DFT results

(10-10)-oriented rhombohedral In5Sn surface in #155, 6.6 Å thin film by HSEsol → calculated electronic band gap 0.00 eV
(100)-oriented orthorhombic TiSi surface in #65, 16.2 Å thin film by DFT-HSE06 → calculated electronic band gap 0.00 eV [lab value: bulk TiSi (Pnma): band gap = 0 eV (metallic, no gap)]
(010)-oriented orthorhombic HfPd6Zn5 surface in #65, 6.0 Å thin film by HSE12 → calculated electronic band gap 0.00 eV
(110)-oriented full-Heusler Sr2AuBi surface, 13.9 Å thin film by DFT-HSE06 → calculated electronic band gap 0.29 eV
(10-11)-oriented rhombohedral Co3Cu2 surface in #166, 6.4 Å thin film by DFT-PBEsol → calculated electronic band gap 0.00 eV
Ru3CoAl4 in I4/mmm, (100) surface, 8.3 Å film by DFT-HSE06 → calculated electronic band gap 0.00 eV
WNi2, film, in (110) orientation,, around 11 Å thick, {111} surface in the parent cubic setting, substitutional Fe on the outermost Ni sites by DFT-HSE06 → calculated electronic band gap 0.00 eV
MgZn2V2O8 in C2/m by HISS → calculated electronic band gap 5.44 eV